Simulation summary

With r²SCAN on r²SCAN+rVV10 geometries, we obtain for a surface Ge atom (bonded to 3 Si, and to Ga of the adsorbate; 0.3 Å below the adsorbate-free surface's top heavy atom) beside reacted GaMe3 (split into C2H6Ga (on Ge) and CH3 (on Si)) on pristine Si0.5Ge0.5(100) with buckled dimers in a p(2×2) arrangement (coverage 0.82 per nm²) (remark: one random arrangement of the alloy; other products may be lower) a Q_Bader of Ge (ground state) of -0.36 e and a net Bader charge of the core-ionized germanium atom, core-hole charge included of -0.93 e. Calculations on diffusion of interstitial Ge in titanium silicocarbide (P6_3/mmc) with r²SCAN yield a net Bader charge of the Ge atom in the transition state of -1.03 e, a local magnetic moment on Ge in the transition state of 0 μ_B, a transition-state relaxation volume of 12.3 Å3, a shortest Ge-Si interatomic distance at the saddle point of 2.39 Å and a shortest Ge-Ti interatomic distance at the saddle point of 2.64 Å. With r²SCAN, we obtain for an extra Ge atom in amorphous Cu50Ta50 (relaxed from the largest voids, mean over sites) (remark: a learned potential made the glass) a q_Bader(Ge) at the energy minimum of -0.58 e, a QTAIM atomic volume of Ge at the equilibrium position of 15.9 Å3, a magnetic moment of Ge at its equilibrium site of 0 μ_B and a nearest-neighbour distance from Ge at its equilibrium position of 2.32 Å. Calculations on diffusion of interstitial Ge in diniobium nitride (P-31m) with r²SCAN yield a Bader charge on Ge in the most stable configuration of -1.21 e, a magnetic moment of Ge in the lowest-energy state of 0 μ_B, a ΔV_rel (ground state) of 19.1 Å3, a closest Ge-Nb contact in the lowest-energy structure of 2.38 Å and a closest Ge-N contact in the lowest-energy structure of 2.76 Å. With r²SCAN, we obtain for an additional atom of germanium in niobium monocarbide (Fm-3m) (having taken the site of one C, which it pushed off) a QTAIM atomic charge q(Ge) of -0.54 e, a μ(Ge) of 0 μ_B, a relaxation volume ΔV_rel of 21.7 Å3, a minimum Ge-C distance of 1.93 Å and a minimum Ge-Nb distance of 2.48 Å. Calculations on a surface Ge atom (bonded to 3 Ge, and to C of the adsorbate; 0.3 Å below the adsorbate-free surface's top heavy atom; Ge-Ge 2.50 to 2.63 Å, Ge-adsorbate C 1.98 Å) beside the adsorbed product of the step ZnEt* → Zn* + Et* (earlier: ZnEt2 dissociates at its bond to Et) on bare Ge(100), with buckled dimers (p(2×2)) (coverage 0.78 per nm²) with r²SCAN on r²SCAN+rVV10 geometries (remark: the product may have lower forms) yield a Q_Bader of Ge (ground state) of 0.41 e and a net Bader charge of the core-ionized germanium atom, core-hole charge included of 0.08 e. Calculations on a Mg–Ge defect pair (MgAl–GeAl) in w-aluminum nitride (charge 0, atom: Ge with 4 N at 1.83 to 1.89 Å, part of the defect) with r²SCAN yield a QTAIM atomic charge of Ge in the ground state of 2.03 e. With r²SCAN, we obtain for a vacancy–F defect pair (VGe–FO) in alpha-quartz germania (P3_121) (charge -3, atom: Ge with 1 F at 1.72 Å and 3 O at 1.74 to 1.75 Å, 1.7 Å from the defect) a QTAIM atomic charge of Ge in the ground state of 2.56 e and a Δq_Bader(Ge) relative to the pristine bulk of 0.04 e. Calculations on Ge diffusing by the vacancy mechanism in Sc-Al compound ScAl (Pm-3m) (starting from Ge on Sc's site and a vacancy of Sc, whose lowest pair has Ge moved to Al's site) with r²SCAN yield a net Bader charge of the Ge atom in the transition state of -1.72 e, a local magnetic moment on Ge in the transition state of 0 μ_B, a transition-state relaxation volume of -13.2 Å3, a shortest Ge-Sc interatomic distance at the saddle point of 2.80 Å and a shortest Ge-Al interatomic distance at the saddle point of 2.85 Å. Calculations on an extra Ge atom in amorphous Ti42Si8N50 (relaxed from the largest voids, mean over sites) with r²SCAN (remark: a learned potential made the glass) yield a q_Bader(Ge) at the lowest-barrier saddle point of -0.30 e, a volume enclosed by the zero-flux surfaces around Ge at the lowest-barrier hop's saddle point of 20.8 Å3, a Ge magmom at the transition state of the easiest hop of 0 μ_B and a NN distance of Ge (saddle point, lowest-barrier hop) of 2.14 Å.